1. monoclinic Co3Pt (space group #12): r2SCAN nearest neighbours (Co–Co) 2.42 Å, nearest neighbours (Co–Pt) 2.58 Å
2. orthorhombic La4MgZn3 (space group #47): r2SCAN nearest neighbours (La–Zn) 3.19 Å, nearest neighbours (La–Mg) 3.29 Å
3. SnNbF6 (space group C2/m): r2SCAN nearest neighbours (Nb–F) 1.98 Å, nearest neighbours (Sn–F) 2.40 Å
4. monoclinic Na3Er2SbTe6 (space group #12): r²SCAN+rVV10 nearest neighbours (Er–Te) 3.06 Å, nearest neighbours (Sb–Te) 3.06 Å, nearest neighbours (Na–Te) 3.19 Å